First-principles data

Ca2Pt6Si in C2/m was studied in DFT-r2SCAN, where its states at Fermi level with spin-orbit coupling equals 0.29 per eV per atom and its cohesive energy with spin-orbit coupling equals 5.27 eV/atom.
Within DFT-r2SCAN, Sr2CaPt7B2 in R-3m is found to have a states at Fermi level with spin-orbit coupling of 0.19 per eV per atom.
Au4Sb3Sn in Imm2 was studied in DFT-r2SCAN, where its states at Fermi level with spin-orbit coupling equals 0.37 per eV per atom.
BaGeRh2Sn in I4mm was studied in DFT-r2SCAN, where its states at Fermi level with spin-orbit coupling equals 0.25 per eV per atom.
HgNd in Pm-3m was studied in DFT-r2SCAN (remark: 4f levels left out), where its states at Fermi level with spin-orbit coupling equals 1.09 per eV per atom.
La4GeSb2Te in P2/m was studied in r2SCAN+rVV10, where its states at Fermi level with spin-orbit coupling equals 0.14 per eV per atom.
Ca3HfN8Ta3 in R-3m was studied in DFT-r2SCAN, where its states at Fermi level with spin-orbit coupling equals 0.15 per eV per atom and its cohesive energy with spin-orbit coupling equals 6.34 eV/atom.
Within DFT-r2SCAN, Au4BaBi in F-43m is found to have a states at Fermi level with spin-orbit coupling of 0.44 per eV per atom.
HfPdZn in P-62m was studied in DFT-r2SCAN, where its states at Fermi level with spin-orbit coupling equals 0.53 per eV per atom.
IrNiPt6 in I4/mmm was studied in DFT-r2SCAN, where its states at Fermi level with spin-orbit coupling equals 1.20 per eV per atom and its cohesive energy with spin-orbit coupling equals 5.24 eV/atom.
GaInSn3 in P2_1/m was studied in DFT-r2SCAN, where its states at Fermi level with spin-orbit coupling equals 0.45 per eV per atom.
La2Pt4In5 in Fmmm was studied in DFT-r2SCAN, where its states at Fermi level with spin-orbit coupling equals 0.34 per eV per atom.